Compound, Space group, Functional, Sommerfeld constant γ [mJ/(mol K²)]
Ba₂RhGe, "Amm2, no. 38", PBEsol with the coupling to phonons, 12.99
BaTl₂Ga₂, "I4/mmm, no. 139", PBEsol with the coupling to phonons, 4.48
LaOs₂Al₂B, "P4/mmm, no. 123", PBEsol with the coupling to phonons, 5.26
Ba₂Zn, "I4/mmm, no. 139", PBEsol with the coupling to phonons, 13.75